DFT results

Task: estimate the r2SCAN+rVV10 result for AuLaCaTe3 in P21/m.
Answer: electron density of states mass 0.47 m_e, effective density of conduction states at 300 K 8.1e+18 per cm³, distance to the next conduction band 0.25 eV, hole mass 0.51 m_e, hole density of states mass 1.1 m_e and effective density of valence states at 300 K 3.1e+19 per cm³

Task: estimate the r2SCAN result for ZnIr2NiSc4 in R-3m.
Answer: interband ε2 (0.5 eV) 72, interband ε2 (0.75 eV) 54, interband ε2 (1 eV) 33, interband ε2 (1.25 eV) 17, interband ε2 (1.5 eV) 14 and interband ε2 (2 eV) 8.8